cubic cesium lead triiodide in #221 by DFT-PBEsol => electron effective mass 0.15 m_e
hexagonal Ta-Al compound TaAl in #187 by DFT-PBE (remark: without LO-TO splitting) => highest zone-center phonon 326 cm-1
tetragonal tungsten molybdenum ruthenium oxide (WMoRuO$_{9}$) in #99, under biaxial strain of +2% in the (110) plane by DFT-PBEsol => calculated band gap 0.00 eV
Ga1 In1 S1 Se1, nanosheet, under an in-plane biaxial strain of +1% by DFT (LDA) => hole mass (harmonic mean over directions) 2.318 m_e
orthorhombic tantalum molybdenum nitride (TaMoN$_{2}$) in #44 by DFT-r2SCAN => density of states within about 0.2 eV of the Fermi level 0.341 states/eV per atom, mean Fermi velocity 5.028 10⁵ m/s
cubic cadmium tantalum oxide (CdTaO$_{3}$) in #221 by DFT-PBE => Poisson's ratio (Hill average) 0.363, longitudinal speed of sound in a polycrystal 5.634 km/s, transverse speed of sound in a polycrystal 2.612 km/s, elastic Debye temperature 371.8 K
rhombohedral ruthenium nickel silicide (RuNiSi$_{4}$) in #166, at 2 GPa by rVV10 => density of states within about 0.2 eV of the Fermi level 0.342 states/eV per atom
monoclinic HZO in #14, shear strain of +3.38% between the [001] and [010] directions by DFT-PBE => hole mass (harmonic mean over directions) 1.894 m_e